Simulation summary

We ran r²SCAN+rVV10 on LiRaN (space group P2<sub>1</sub>3) and found that its density is 7.54 g/cm³, its decomposition energy (negative if stable) is 34 meV atom⁻¹ and its E<sub>coh</sub> is 3.13 eV/atom.
When HfZnAl<sub>2</sub> (space group P4/mmm) is calculated with PBEsol, the density is 7.65 g/cm³, the decomposition energy (negative if stable) is -11 meV atom⁻¹ and the D(E<sub>F</sub>) is 0.26 per eV per atom.
When Na<sub>2</sub>MgTe<sub>2</sub> (space group Cmc2<sub>1</sub>) is calculated with r2SCAN, the density is 3.55 g/cm³, the decomposition energy (negative if stable) is 2 meV atom⁻¹ and the E<sub>coh</sub> is 2.79 eV/atom.
When Ni<sub>2</sub>SbTe<sub>2</sub> (space group P6<sub>3</sub>/mmc) is calculated with r2SCAN, the density is 7.56 g/cm³, the decomposition energy (negative if stable) is -36 meV atom⁻¹, the E<sub>coh</sub> is 3.55 eV/atom and the D(E<sub>F</sub>) is 0.44 per eV per atom.
We ran r2SCAN on Zr<sub>13</sub>Re<sub>2</sub> (space group I4/m) and found that its density is 7.89 g/cm³, its decomposition energy (negative if stable) is 43 meV atom⁻¹, its E<sub>coh</sub> is 5.99 eV/atom and its D(E<sub>F</sub>) is 1.20 per eV per atom.
When SrNbO3 (space group Imma) is calculated with r2SCAN, the density is 5.79 g/cm³, the decomposition energy (negative if stable) is 1 meV atom⁻¹, the E<sub>coh</sub> is 6.44 eV/atom and the D(E<sub>F</sub>) is 0.25 per eV per atom.
When LaInBiSb (space group C2/m) is calculated with r²SCAN+rVV10, the density is 7.99 g/cm³, the decomposition energy (negative if stable) is 10 meV atom⁻¹, the E<sub>coh</sub> is 3.83 eV/atom and the D(E<sub>F</sub>) is 0.28 per eV per atom.
When CuCr<sub>2</sub>P<sub>2</sub>N<sub>5</sub> (space group Cmc2<sub>1</sub>) is calculated with r²SCAN+rVV10, the density is 4.92 g/cm³, the decomposition energy (negative if stable) is 168 meV atom⁻¹ and the E<sub>coh</sub> is 4.70 eV/atom.
When La<sub>4</sub>Hf<sub>3</sub>O<sub>12</sub> (space group R-3) is calculated with r2SCAN, the density is 8.21 g/cm³, the decomposition energy (negative if stable) is 37 meV atom⁻¹ and the E<sub>coh</sub> is 7.42 eV/atom.
When Tl<sub>2</sub>In<sub>10</sub>Sn<sub>3</sub>Te<sub>19</sub> (space group C2) is calculated with r²SCAN+rVV10, the density is 5.89 g/cm³, the decomposition energy (negative if stable) is 25 meV atom⁻¹ and the E<sub>coh</sub> is 3.01 eV/atom.
When SrW2O6 (space group C2/m) is calculated with r²SCAN+U, the density is 7.07 g/cm³ and the decomposition energy (negative if stable) is 80 meV atom⁻¹.
We ran r2SCAN on Bi2TeSe2 (space group P-3m1) and found that its density is 7.14 g/cm³, its decomposition energy (negative if stable) is 43 meV atom⁻¹ and its E<sub>coh</sub> is 2.72 eV/atom. As measured, Bi2TeSe2 (skippenite, R-3m) has a density of 7.94 g/cm³ (calculated from X-ray cell).
When GeSbTe (space group P-3m1) is calculated with r²SCAN+rVV10, the density is 6.19 g/cm³, the decomposition energy (negative if stable) is 55 meV atom⁻¹, the E<sub>coh</sub> is 3.14 eV/atom and the D(E<sub>F</sub>) is 0.15 per eV per atom.
When NaC<sub>6</sub> (space group R-3m) is calculated with r2SCAN, the density is 2.17 g/cm³, the decomposition energy (negative if stable) is 15 meV atom⁻¹, the E<sub>coh</sub> is 6.67 eV/atom and the D(E<sub>F</sub>) is 0.23 per eV per atom.
We ran r2SCAN on NaCa<sub>2</sub>Ga<sub>2</sub>N<sub>2</sub>F (space group Cmcm) and found that its density is 3.94 g/cm³, its decomposition energy (negative if stable) is 178 meV atom⁻¹, its E<sub>coh</sub> is 3.88 eV/atom and its D(E<sub>F</sub>) is 0.12 per eV per atom.
When LaScPd2Bi2 (space group R3m) is calculated with PBEsol, the density is 9.24 g/cm³.
When strontium disilicide (SrSi<sub>2</sub>) (space group P6/mmm) is calculated with r2SCAN, the density is 3.50 g/cm³, the E<sub>coh</sub> is 4.07 eV/atom and the D(E<sub>F</sub>) is 0.578 per eV per atom. In experiments on SrSi2 (cubic, P4332), the density is 3.35 g/cm³.
When Bi6MoO12 (space group R-3) is calculated with r2SCAN, the density is 8.75 g/cm³, the decomposition energy (negative if stable) is 31 meV atom⁻¹ and the E<sub>coh</sub> is 4.29 eV/atom.
We ran optB86b-vdW on BaBiAu<sub>2</sub>Te<sub>2</sub> (space group P-3m1) and found that its density is 8.96 g/cm³, its decomposition energy (negative if stable) is 129 meV atom⁻¹ and its D(E<sub>F</sub>) is 0.11 per eV per atom.
When Fe<sub>8</sub>Sn (space group R-3) is calculated with r2SCAN, the density is 8.27 g/cm³, the decomposition energy (negative if stable) is 26 meV atom⁻¹, the E<sub>coh</sub> is 4.48 eV/atom and the D(E<sub>F</sub>) is 0.51 per eV per atom.
When Ba<sub>3</sub>GaO<sub>5</sub> (space group I4/mcm) is calculated with r2SCAN, the density is 6.02 g/cm³, the decomposition energy (negative if stable) is 57 meV atom⁻¹, the E<sub>coh</sub> is 5.09 eV/atom and the D(E<sub>F</sub>) is 0.58 per eV per atom.
When Cs<sub>2</sub>MgHgCdTe<sub>4</sub> (space group I222) is calculated with r²SCAN+rVV10, the density is 5.46 g/cm³, the decomposition energy (negative if stable) is 2 meV atom⁻¹ and the E<sub>coh</sub> is 2.62 eV/atom.
We ran r²SCAN+rVV10 on K<sub>2</sub>Mg<sub>3</sub>Te<sub>4</sub> (space group Cm) and found that its density is 3.49 g/cm³ and its E<sub>coh</sub> is 3.05 eV/atom.
When ThCoSi (space group P6<sub>3</sub>/mmc) is calculated with r2SCAN, the density is 9.17 g/cm³, the decomposition energy (negative if stable) is 62 meV atom⁻¹, the E<sub>coh</sub> is 5.72 eV/atom and the D(E<sub>F</sub>) is 0.75 per eV per atom.
We ran r2SCAN on TlTbF4 (space group P3m1) and found that its density is 7.12 g/cm³ and its decomposition energy (negative if stable) is 54 meV atom⁻¹.
We ran r²SCAN+rVV10 on GeAsSe (space group P-3m1) and found that its density is 5.50 g/cm³, its decomposition energy (negative if stable) is 49 meV atom⁻¹, its E<sub>coh</sub> is 3.43 eV/atom and its D(E<sub>F</sub>) is 0.03 per eV per atom. When GeAsSe (orthorhombic) is measured, the density is 5.03 g/cm³ (calculated from X-ray cell).
When Mo<sub>5</sub>Ru (space group P-3m1) is calculated with r²SCAN+rVV10, the density is 10.57 g/cm³, the decomposition energy (negative if stable) is 120 meV atom⁻¹, the E<sub>coh</sub> is 5.97 eV/atom and the D(E<sub>F</sub>) is 1.13 per eV per atom.
We ran r2SCAN on Ga<sub>3</sub>AlO<sub>6</sub> (space group Cm) and found that its density is 5.41 g/cm³, its decomposition energy (negative if stable) is 7 meV atom⁻¹ and its E<sub>coh</sub> is 5.27 eV/atom.
When Nb<sub>2</sub>RuB<sub>2</sub> (space group P4/mnc) is calculated with HSE06, the density is 8.77 g/cm³ and the decomposition energy (negative if stable) is 46 meV atom⁻¹.
When distorted 1T-niobium(IV) telluride is calculated with r²SCAN+rVV10, the density is 7.20 g/cm³, the decomposition energy (negative if stable) is -52 meV atom⁻¹, the E<sub>coh</sub> is 4.44 eV/atom and the D(E<sub>F</sub>) is 0.37 per eV per atom. When NbTe2 (C2/m) is measured, the density is 7.6 g/cm³.
When Nb<sub>5</sub>BeSi<sub>2</sub> (space group I4/mcm) is calculated with r2SCAN, the density is 6.95 g/cm³, the decomposition energy (negative if stable) is 114 meV atom⁻¹, the E<sub>coh</sub> is 6.16 eV/atom and the D(E<sub>F</sub>) is 0.44 per eV per atom.
We ran r²SCAN+rVV10 on Li<sub>3</sub>ScTiV<sub>3</sub>Co<sub>5</sub>Ge<sub>5</sub> (space group Cm) and found that its density is 6.75 g/cm³, its decomposition energy (negative if stable) is 39 meV atom⁻¹ and its E<sub>coh</sub> is 4.54 eV/atom.